PBE+D3(BJ) predicts that a neutral S-on-W antisite (site 2 of 2) in TaW2MoS8 (space group P3m1) (36-atom cell, from the pure elements) has a formation energy E_f of 5.43 eV.